Calculated properties

Li₃Mg₂SbTe₂ in P6₃mc was studied in r2SCAN, where its net magnetic moment equals 0.00 μB per atom.
LiTh4Sb2Te3 in P63/mmc was studied in r2SCAN+rVV10, where its net magnetic moment equals 0.00 μB per atom.
WBe₇₁ in P6̄2m was studied in r2SCAN, where its net magnetic moment equals 0.00 μB per atom.
Y₂Te₂S in Immm was studied in r2SCAN+rVV10, where its net magnetic moment equals 0.00 μB per atom.
Within r2SCAN, AcCoSb2 in P4/nmm (remark: the magnetic order is undecided) is found to have a net magnetic moment of 0.00 μB per atom.
PtPb₃ in R3̄ was studied in r2SCAN, where its net magnetic moment equals 0.00 μB per atom.
kyawthuite (bismuth antimonate) in C2/c was studied in r2SCAN, where its net magnetic moment equals 0.00 μB per atom.
LaPt3 in Pm-3m was studied in PBE, where its net magnetic moment equals 0.00 μB per atom.
Nb₂V₂N₅ in C2/m was studied in r2SCAN, where its net magnetic moment equals 0.00 μB per atom.
Within r2SCAN, Ti₂CoGa₈ in P4/mmm is found to have a net magnetic moment of 0.00 μB per atom.
Within HSE06, MgInBr₃ in Pnma is found to have a net magnetic moment of 0.00 μB per atom.
BaPTe₃ in P2₁/c was studied in r2SCAN+rVV10, where its net magnetic moment equals 0.00 μB per atom.